Formula & Symmetry & Theory & States at the Fermi level [per eV per atom] \\
\hline
LaSc2Al & No. 123 & r²SCAN & 0.73 \\
Ti5Nb2Mo5 & No. 12 & r²SCAN & 0.96 \\
α-ZrSi & Pnma & r²SCAN & 0.22 \\
MgZr2Ni2 & No. 127 & r²SCAN & 0.64 \\
Mn2NiZn & No. 99 & r²SCAN & 0.49 \\
ZnGaSn & No. 107 & r²SCAN & 0.37 \\
Sc4Mg & No. 87 & r²SCAN & 0.87 \\
FePd6Bi & No. 225 & r²SCAN & 0.18 \\
CrPdAs & No. 189 & r²SCAN & 0.13 \\
Sc3CoAl & No. 12 & r²SCAN & 0.74 \\
AuZnIn4 & No. 123 & r²SCAN & 0.36 \\
Ca2Co5C4 & No. 69 & r²SCAN & 0.41 \\
TiNbIrPt & Pmmm & r²SCAN & 0.90 \\
CaCu2Si2 & No. 129 & r²SCAN & 0.33 \\
LaPd2P & No. 63 & r²SCAN & 0.66 \\
Ba2SnGeSe5 & No. 36 & r2SCAN+rVV10 & 0.25 \\
Ti3Mn2Ga3 & P-62m & r²SCAN & 0.40 \\
TiTaCrMn & No. 216 & r²SCAN & 0.90 \\
Y3Mg3Pt2Ga & No. 189 & r²SCAN & 0.73 \\
LaSc5Al4 & No. 123 & r²SCAN & 0.50 \\
MgRuPtSn & No. 47 & r²SCAN & 0.31 \\
YAm6O12 & No. 148 & r²SCAN & 0.56 \\
Zr2TiNi4Sb4 & No. 6 & r²SCAN & 0.40 \\
Ag2Au2Sn & No. 127 & r²SCAN & 0.29 \\